Formula; System; Functional; Remark; BE(Ir 4f7/2) relative to the Fermi edge with single-line experimental calibration [eV]; Ir 4f7/2 binding energy shift relative to the substrate peak [eV]; Initial-state contribution to the substrate-referenced iridium 4f7/2 binding-energy shift [eV]; Final-state (screening) contribution to the Ir 4f7/2 binding energy shift from the substrate line [eV]
Ir(111)-(2×2) with 0.25 ML of O in fcc sites; "surface Ir atom (bonded to 9 Ir, and to I of the adsorbate; 1.2 Å below the adsorbate-free surface's top heavy atom; one of 4 alike) beside reacted HfI4 (split into HfI3 (on Ir and O) and I (on Ir)), adsorbed at a surface density of 0.98 × 10¹⁴ per cm²"; r2SCAN ΔSCF on r2SCAN+rVV10 geometries; "its lab check passed, but had no case like this; other products may be lower"; 60.45; -0.36; -0.48; 0.12